* ZrSb (No. 63): vdW-DF3-opt2 energy of formation -0.73 eV/atom
* GaTi<sub>8</sub>N<sub>4</sub>(110) surface (No. 87): DFT-r2SCAN surface energy 2.14 J/m2
* ZnSe2 (P-421m): DFT-r2SCAN electronic permittivity by r2SCAN 6.00
* TiN(100) surface: DFT-r2SCAN work function 2.74 eV; vs measured: TiN (Fm-3m): work function 4.5 eV (approximate value)
* ThSiO4 (I41/amd), (100) surface: r2SCAN+rVV10 surface energy 1.08 J/m2
* Lu2CoAl3 (P63/mmc), (10-12) surface: DFT-r2SCAN work function 3.53 eV
* SrAgTeF (No. 129): DFT-HSE06 calculated band gap 2.29 eV
* Li<sub>4</sub>GeO<sub>4</sub> (No. 63): DFT-r2SCAN lattice thermal conductivity along a at 300 K by the Boltzmann equation in r2SCAN 9.96 W/(m K), lattice thermal conductivity along b at 300 K by the Boltzmann equation in r2SCAN 8.91 W/(m K), lattice thermal conductivity along c at 300 K by the Boltzmann equation in r2SCAN 12.39 W/(m K), free path beyond which half of the heat is carried at 300 K by the Boltzmann equation in r2SCAN 33.7 nm, mean lattice thermal conductivity with one isotope of each element at 300 K by the Boltzmann equation in r2SCAN 10.61 W/(m K), share of the heat-carrying phonons' scattering that is by four-phonon collisions at 300 K by the Boltzmann equation in r2SCAN 5.4 %
* Pr<sub>2</sub>OS<sub>2</sub> (No. 14): DFT-HSE06 (remark: 4f levels left out) calculated band gap 3.24 eV
* K<sub>2</sub>HgSiTe<sub>4</sub> (No. 121): DFT-HSE06 calculated least direct gap 1.58 eV
* NbO(AsO<sub>4</sub>) (No. 62): DFT-r2SCAN reflectance at 58.4 nm by TDDFT 4.4 %, reflectance at 30.4 nm by TDDFT 0.63 %, depth of absorption at 58.4 nm by TDDFT 11.9 nm, depth of absorption at 30.4 nm by TDDFT 16.7 nm
* hcp Zn (No. 194): DFT-r2SCAN energy of formation 0.00 eV/atom